compound & space group & system & functional & remark & threshold Xe ion energy for any lasting displacement damage [eV] & E$_{min}$ of electrons to transfer E$_{d}$ (any surviving defect) [keV] \\
\hline
SiC & P63mc & recoiling C atom, 4H polytype, on one of the polytype's inequivalent sites, bonded to 4 Si, 192-atom cell at 0 K, kicked along [0.45 0.55 -1 0.12], 26° from pointing at a bonded neighbour, on a line that passes 0.8 Å from the C atom 3.0 Å ahead & r2SCAN molecular dynamics & not checked against measurements; from the kinematics of one head-on collision with a free atom & 160 & 221 \\
AlSb (aluminum antimonide) & F$\bar{4}$3m, no. 216 & aluminum recoil atom, PKA bonded to 4 Sb, 144-atom supercell, 0 K, recoil along [-1 1 0.2], 43° from the direction to a bonded neighbor, impact parameter 0.6 Å relative to the Al atom 4.3 Å ahead & r2SCAN molecular dynamics & not checked against measurements; from the kinematics of one head-on collision with a free atom & 16.8 & 106 \\
HfO2 & - & recoiling Hf atom, monoclinic baddeleyite structure, axes a < b < c, β = 99°, bonded to 7 O, 192-atom cell at 0 K, kicked about 3° off [-100], 46° from pointing at a bonded neighbour, on a line that passes 0.9 Å from the O atom 3.4 Å ahead & r2SCAN molecular dynamics & this method missed its lab check in oxides; from the kinematics of one head-on collision with a free atom & 45.9 & 1490 \\
MoS$_{2}$ (molybdenum disulfide) & - & sulfur recoil atom, 2H, 3-fold Mo-coordinated PKA, 150 atoms, T = 0 K, r2SCAN+rVV10 lattice constants, PKA direction [0.8 -1 0.2 -0.14] at 60° to a bond, impact parameter 1.4 Å on the S atom 2.8 Å ahead & r2SCAN molecular dynamics & not checked against measurements; from the kinematics of one head-on collision with a free atom & 19.8 & 158 \\